With DFT (r2SCAN), we obtain for tetragonal CuFe3Pd4 (I4/mmm, no. 139) a field gradient Vzz (Pd) of 3.37 ×10²¹ V/m², a field gradient's asymmetry (Pd) of 0.34, a quadrupole coupling size (Pd) of 53.8 MHz, a highest NQR line (Pd) of 15.8 MHz, a field gradient Vzz (Cu) of -1.11 ×10²¹ V/m² and a field gradient's asymmetry (Cu) of 0.00.

With DFT (r2SCAN), we obtain for monoclinic CuVZn3 (C2/m, no. 12) a field gradient Vzz (V) of 3.83 ×10²¹ V/m², a field gradient's asymmetry (V) of 0.27, a quadrupole coupling size (V) of 4.81 MHz, a highest NQR line (V) of 1.02 MHz, a field gradient Vzz (Cu) of -1.04 ×10²¹ V/m² and a field gradient's asymmetry (Cu) of 0.66.

Calculations on orthorhombic BaCuIn5Pt (Imm2, no. 44) with DFT (r2SCAN) yield a field gradient Vzz (Ba) of 7.77 ×10²¹ V/m², a field gradient's asymmetry (Ba) of 0.07, a quadrupole coupling size (Ba) of 44.3 MHz, a highest NQR line (Ba) of 22.2 MHz, a field gradient Vzz (Cu) of 1.19 ×10²¹ V/m² and a field gradient's asymmetry (Cu) of 0.43.

With DFT (r2SCAN), we obtain for monoclinic Ca2Ga2In (C2/m, no. 12) a field gradient Vzz (In) of 5.12 ×10²¹ V/m², a field gradient's asymmetry (In) of 0.76, a quadrupole coupling size (In) of 95.5 MHz and a highest NQR line (In) of 15.1 MHz.

With DFT (r2SCAN), we obtain for orthorhombic B7ReY3 (Cmcm, no. 63) a field gradient Vzz (Re) of -8.44 ×10²¹ V/m², a field gradient's asymmetry (Re) of 0.17, a quadrupole coupling size (Re) of 396 MHz and a highest NQR line (Re) of 118 MHz.

With r²SCAN+U, we obtain for tetragonal Br2EuNiO2Sr (I4mm, no. 107) a field gradient Vzz (O) of 5.97 ×10²¹ V/m², a field gradient's asymmetry (O) of 0.25, a quadrupole coupling size (O) of 3.70 MHz and a highest NQR line (O) of 1.10 MHz.

With DFT (r2SCAN), we obtain for tetragonal HfSe (I41md, no. 109) a field gradient Vzz (Hf) of 6.01 ×10²¹ V/m², a field gradient's asymmetry (Hf) of 0.17, a quadrupole coupling size (Hf) of 489 MHz, a highest NQR line (Hf) of 105 MHz, a field gradient Vzz (Se) of 3.80 ×10²¹ V/m² and a field gradient's asymmetry (Se) of 0.51.

Calculations on monoclinic Ag3AlBa3 (C2/m, no. 12) with DFT (r2SCAN) yield a field gradient Vzz (Al) of 1.16 ×10²¹ V/m², a field gradient's asymmetry (Al) of 0.14, a quadrupole coupling size (Al) of 4.13 MHz and a highest NQR line (Al) of 1.23 MHz.

Calculations on hexagonal As2NiZr2 (P63/mmc, no. 194) with DFT (r2SCAN) yield a field gradient Vzz (Zr) of -0.83 ×10²¹ V/m², a field gradient's asymmetry (Zr) of 0.00, a quadrupole coupling size (Zr) of 3.51 MHz, a highest NQR line (Zr) of 1.05 MHz, a field gradient Vzz (Ni) of -1.79 ×10²¹ V/m² and a field gradient's asymmetry (Ni) of 0.00.

Calculations on La4GeAs2S (P2/m) with r²SCAN+rVV10 yield a field gradient Vzz (Ge) of -1.57 ×10²¹ V/m², a field gradient's asymmetry (Ge) of 0.96, a quadrupole coupling size (Ge) of 7.46 MHz, a highest NQR line (Ge) of 1.14 MHz, a field gradient Vzz (S) of -0.94 ×10²¹ V/m² and a field gradient's asymmetry (S) of 0.59.

Calculations on Fr2NaInSb2 (Ibam) with r²SCAN+rVV10 yield a field gradient Vzz (Fr) of -7.80 ×10²¹ V/m², a field gradient's asymmetry (Fr) of 0.29, a field gradient Vzz (Na) of 0.75 ×10²¹ V/m², a field gradient's asymmetry (Na) of 0.15, a quadrupole coupling size (Na) of 1.87 MHz and a highest NQR line (Na) of 0.941 MHz.

Calculations on tetragonal GaHf4Ru5 (P4/mmm, no. 123) with DFT (r2SCAN) yield a field gradient Vzz (Ga) of -4.17 ×10²¹ V/m², a field gradient's asymmetry (Ga) of 0.00, a quadrupole coupling size (Ga) of 17.3 MHz and a highest NQR line (Ga) of 8.63 MHz.